We ran r2SCAN meta-GGA on Hf(Ta) (next to 6 N) in Ta₂Nb₄CN₅ (Pmm2, no. 25) (substitution level 1/8) and found that its cell parameter a is 2.873 Å, its unit cell dimension b is 2.973 Å, its cell parameter along the c axis is 15.42 Å, its avg. dopant–NN distance (6 neighbors) is 2.252 Å and its change in average atomic volume is 0.411 %.
We ran r2SCAN meta-GGA on La(Ba) in tetragonal BaCu₂S₂ (substitution level 1/5) and found that its cell parameter a is 3.851 Å, its cell parameter along the c axis is 12.59 Å, its avg. dopant–NN distance (8 neighbors) is 3.183 Å and its change in average atomic volume is -2.253 %.
We ran DFT (PBEsol) on a thin (101)-oriented layer of Zr₄GaSi (roughly 8 angstroms thick, using the ordered phase's crystallographic axes) and found that its cell parameter a is 6.584 Å, its unit cell dimension b is 8.473 Å, its mean NN distance is 2.734 Å and its vertical distance between the top and bottom atoms is 6.694 Å.
When Sn(Bi) in bismuth selenoiodide (BiSeI) (P2₁/m, no. 11) (12.5% Sn-doped) is calculated with r2SCAN+D3(BJ), the cell parameter a is 6.794 Å, the unit cell dimension b is 4.205 Å, the cell parameter along the c axis is 7.492 Å, the avg. dopant–NN distance (3 neighbors) is 2.767 Å and the change in average atomic volume is -1.178 %.
When O(N) (site 3 of 3) in Ti₄CrN₅ (R3̄m, no. 166) (6.67% O-doped) is calculated with r2SCAN meta-GGA, the cell parameter a is 2.991 Å, the cell parameter along the c axis is 36.38 Å, the avg. dopant–NN distance (6 neighbors) is 2.216 Å and the change in average atomic volume is 0.352 %.
We ran r2SCAN meta-GGA on SrCu2O3 (Pmmn) and found that its cell parameter a is 3.927 Å, its unit cell dimension b is 11.48 Å and its cell parameter along the c axis is 3.512 Å.
We ran r2SCAN meta-GGA on Ni(Al) (11-fold site) in Cu₂Al₃ (P3̄m1, no. 164) (substitution level 1/18) and found that its cell parameter a is 4.103 Å, its cell parameter along the c axis is 4.917 Å, its avg. dopant–NN distance (11 neighbors) is 2.618 Å and its change in average atomic volume is -1.347 %.
We ran r2SCAN meta-GGA on F(O) (3-fold site) in β-cobalt sulfate (substitution level 1/32) (remark: not the ground state) and found that its cell parameter a is 8.661 Å, its unit cell dimension b is 6.718 Å, its cell parameter along the c axis is 4.757 Å, its average distance from the dopant site to its nearest neighbor is 1.646 Å and its change in average atomic volume is 1.653 %.
When Ga(Si) in TaVSi (Pnma, no. 62) (substitution level 1/8) is calculated with r2SCAN meta-GGA, the cell parameter a is 6.554 Å, the unit cell dimension b is 3.374 Å, the cell parameter along the c axis is 7.903 Å, the avg. dopant–NN distance (9 neighbors) is 2.604 Å and the change in average atomic volume is 0.627 %.
We ran r2SCAN meta-GGA on SrPtZn (P6₃/mmc, no. 194) and found that its cell parameter a is 4.357 Å and its cell parameter along the c axis is 8.615 Å.
We ran r2SCAN meta-GGA on Sr₄Ti₄O₁₁ (Pmm2, no. 25) and found that its cell parameter a is 5.542 Å, its unit cell dimension b is 7.807 Å, its cell parameter along the c axis is 5.544 Å, its theoretical density is 4.971 g/cc, its mean NN distance is 2.088 Å and its average bond length from Ti to its 5 closest atoms is 1.951 Å.
We ran HSE06 hybrid DFT on Hf(Nb) (site 2 of 4) in VNb₄O₁₂ (P1, no. 1) (substitution level 1/8) and found that its cell parameter a is 5.096 Å, its unit cell dimension b is 5.522 Å, its cell parameter along the c axis is 7.716 Å, its avg. dopant–NN distance (6 neighbors) is 2.084 Å and its change in average atomic volume is 0.623 %.
We ran DFT (PBEsol) on Zn substituting for Mn in B2 NiMn (Pm-3m) (25% Zn) and found that its cell parameter a is 2.858 Å, its avg. dopant–NN distance (8 neighbors) is 2.475 Å and its change in average atomic volume is -1.145 %.
We ran r2SCAN meta-GGA on Ti(Cu) in wurtzstannite copper zinc germanium sulfide (substitution level 1/8) and found that its cell parameter a is 7.424 Å and its cell parameter along the c axis is 6.166 Å.
When LiMoOsAl (F-43m) is calculated with r2SCAN meta-GGA, the cell parameter a is 6.039 Å, the theoretical density is 9.653 g/cc, the mean NN distance is 2.615 Å and the shortest interatomic distance is 2.615 Å.
When Lu(Ti) in baddeleyite titanium dioxide (substitution level 1/8) is calculated with DFT (PBEsol), the cell parameter a is 4.863 Å, the unit cell dimension b is 4.917 Å, the cell parameter along the c axis is 5.066 Å, the avg. dopant–NN distance (7 neighbors) is 2.177 Å and the change in average atomic volume is 4.193 %.